Calculated properties

crystal  symmetry  theory  result
AgGeH2F8  P-1  r2SCAN+rVV10 shifted to the HSE06 gap  refractive index in the long-wavelength limit 1.52; optical dielectric constant 2.32; index of refraction at 589 nm 1.55; zero-frequency electronic birefringence Δn(0) 0.187; birefringence (λ = 589 nm) 0.223; Abbe number (ν_d) 21
barium strontium manganese oxide BaSrMn2O5  P4/mmm  r2SCAN+U  distance to the convex hull 29 meV per atom; ρ_calc 5.82 g cm⁻³
TiNi5P  P4/mmm  r2SCAN  product of resistivity and electron mean free path along the least favourable axis 35.4 ×10⁻¹⁶ Ω m²
intermetallic Sr6IrZn2  P21/c  r2SCAN  volume 39.1 Å3/atom
intermetallic ScNb3Ru4  Pmmm  r2SCAN  Sc 3d contribution to N(E_F) in states per eV per Sc atom 0.18; Nb 4d contribution to N(E_F) in states per eV per Nb atom 1.03; Ru 4d contribution to N(E_F) in states per eV per Ru atom 0.77
intermetallic CaY2Cu6  P6/mmm  r2SCAN  stiffness matrix element C11 120 GPa; stiffness matrix element C12 89.4 GPa; stiffness matrix element C13 56.8 GPa; stiffness matrix element C33 82.0 GPa; stiffness matrix element C44 20.2 GPa
rubidium thallium magnesium fluoride RbTl2MgF5  Immm  r2SCAN  electron m* (∥ a) 0.43 m0; electron m* (∥ b) 0.64 m0; m_e* along c 1.8 m0
intermetallic Sc8HfZr2  C2/m  r2SCAN  stiffness matrix element C46 0.0 GPa